DFT results

- MgGa2SnAs4 (I-42m): r2SCAN+rVV10 rms displacement along one axis at 298 K (Mg) 0.112 Å, rms displacement along one axis at 298 K (Ga) 0.102 Å, rms displacement along one axis at 298 K (Sn) 0.097 Å, rms displacement along one axis at 298 K (As) 0.096 Å
- Cu2InAlSe2S2 (P1): r2SCAN rms displacement along one axis at 298 K (Cu) 0.130 Å, rms displacement along one axis at 298 K (In) 0.104 Å, rms displacement along one axis at 298 K (Al) 0.096 Å, rms displacement along one axis at 298 K (Se) 0.097 Å, rms displacement along one axis at 298 K (S) 0.097 Å
- BeGeAsP (Cc): r2SCAN rms displacement along one axis at 298 K (Be) 0.088 Å, rms displacement along one axis at 298 K (Ge) 0.075 Å, rms displacement along one axis at 298 K (As) 0.074 Å, rms displacement along one axis at 298 K (P) 0.075 Å
- CdSnAsP (Cc): r2SCAN+rVV10 rms displacement along one axis at 298 K (Cd) 0.127 Å, rms displacement along one axis at 298 K (Sn) 0.101 Å, rms displacement along one axis at 298 K (As) 0.105 Å, rms displacement along one axis at 298 K (P) 0.103 Å
- ordered CdTe0.5Se0.5 (P3m1): r2SCAN+rVV10 rms displacement along one axis at 298 K (Cd) 0.159 Å, rms displacement along one axis at 298 K (Te) 0.145 Å, rms displacement along one axis at 298 K (Se) 0.134 Å
- La2MnAgAs2O2 (P-4m2): r2SCAN rms displacement along one axis at 298 K (La) 0.080 Å, rms displacement along one axis at 298 K (Mn) 0.095 Å, rms displacement along one axis at 298 K (Ag) 0.123 Å, rms displacement along one axis at 298 K (As) 0.102 Å, rms displacement along one axis at 298 K (O) 0.088 Å
- Sr3FeN3 (Cmcm): r2SCAN rms displacement along one axis at 298 K (Sr) 0.089 Å, rms displacement along one axis at 298 K (Fe) 0.077 Å, rms displacement along one axis at 298 K (N) 0.097 Å
- Bi2ZnMnO6 (R3): r2SCAN+U rms displacement along one axis at 298 K (Bi) 0.083 Å, rms displacement along one axis at 298 K (Zn) 0.083 Å, rms displacement along one axis at 298 K (Mn) 0.065 Å, rms displacement along one axis at 298 K (O) 0.088 Å
- monoclinic Ga2Se3: r2SCAN rms displacement along one axis at 298 K (Ga) 0.105 Å, rms displacement along one axis at 298 K (Se) 0.107 Å
- B20 MnGe: r2SCAN rms displacement along one axis at 298 K (Mn) 0.081 Å, rms displacement along one axis at 298 K (Ge) 0.086 Å
- MgGeN2 (Cm): r2SCAN rms displacement along one axis at 298 K (Mg) 0.070 Å, rms displacement along one axis at 298 K (Ge) 0.056 Å, rms displacement along one axis at 298 K (N) 0.066 Å
- Cu2CdGeSe2S2 (Fmm2): r2SCAN rms displacement along one axis at 298 K (Cu) 0.133 Å, rms displacement along one axis at 298 K (Cd) 0.126 Å, rms displacement along one axis at 298 K (Ge) 0.091 Å, rms displacement along one axis at 298 K (Se) 0.102 Å, rms displacement along one axis at 298 K (S) 0.101 Å
- Sr2YMnS5 (Cmc21): r2SCAN rms displacement along one axis at 298 K (Sr) 0.111 Å, rms displacement along one axis at 298 K (Y) 0.095 Å, rms displacement along one axis at 298 K (Mn) 0.111 Å, rms displacement along one axis at 298 K (S) 0.111 Å
- NaCu(SO4)F (C2/c): r2SCAN rms displacement along one axis at 298 K (Na) 0.234 Å, rms displacement along one axis at 298 K (Cu) 0.100 Å, rms displacement along one axis at 298 K (S) 0.090 Å, rms displacement along one axis at 298 K (O) 0.117 Å, rms displacement along one axis at 298 K (F) 0.121 Å
- CdGaSbS (R3m): r2SCAN+rVV10 rms displacement along one axis at 298 K (Cd) 0.129 Å, rms displacement along one axis at 298 K (Ga) 0.115 Å, rms displacement along one axis at 298 K (Sb) 0.109 Å, rms displacement along one axis at 298 K (S) 0.112 Å
- BaCoRhO6 (P1): r2SCAN+U rms displacement along one axis at 298 K (Ba) 0.099 Å, rms displacement along one axis at 298 K (Co) 0.075 Å, rms displacement along one axis at 298 K (Rh) 0.073 Å, rms displacement along one axis at 298 K (O) 0.100 Å
- K2ZnGe2O6 (C2221): r2SCAN rms displacement along one axis at 298 K (K) 0.154 Å, rms displacement along one axis at 298 K (Zn) 0.098 Å, rms displacement along one axis at 298 K (Ge) 0.092 Å, rms displacement along one axis at 298 K (O) 0.125 Å
- HgC4N2H4Cl2 (C2/m): r2SCAN+rVV10 rms displacement along one axis at 298 K (Hg) 0.160 Å, rms displacement along one axis at 298 K (C) 0.170 Å, rms displacement along one axis at 298 K (N) 0.161 Å, rms displacement along one axis at 298 K (H) 0.238 Å, rms displacement along one axis at 298 K (Cl) 0.174 Å
- ZnGa4As4S (R3m): r2SCAN rms displacement along one axis at 298 K (Zn) 0.108 Å, rms displacement along one axis at 298 K (Ga) 0.094 Å, rms displacement along one axis at 298 K (As) 0.088 Å, rms displacement along one axis at 298 K (S) 0.091 Å
- SrLaO2(O2) (Cm): r2SCAN rms displacement along one axis at 298 K (Sr) 0.089 Å, rms displacement along one axis at 298 K (La) 0.080 Å, rms displacement along one axis at 298 K (O) 0.117 Å
- Cd2ZnO3 (Imm2): r2SCAN rms displacement along one axis at 298 K (Cd) 0.117 Å, rms displacement along one axis at 298 K (Zn) 0.104 Å, rms displacement along one axis at 298 K (O) 0.110 Å
- Mg2MnTe3 (Cc): r2SCAN+rVV10 rms displacement along one axis at 298 K (Mg) 0.144 Å, rms displacement along one axis at 298 K (Mn) 0.140 Å, rms displacement along one axis at 298 K (Te) 0.132 Å
- KH2PO4 (Fdd2): r2SCAN rms displacement along one axis at 298 K (K) 0.138 Å, rms displacement along one axis at 298 K (H) 0.160 Å, rms displacement along one axis at 298 K (P) 0.109 Å, rms displacement along one axis at 298 K (O) 0.131 Å
- AgGaTe2 (R3m): r2SCAN+rVV10 rms displacement along one axis at 298 K (Ag) 0.212 Å, rms displacement along one axis at 298 K (Ga) 0.137 Å, rms displacement along one axis at 298 K (Te) 0.154 Å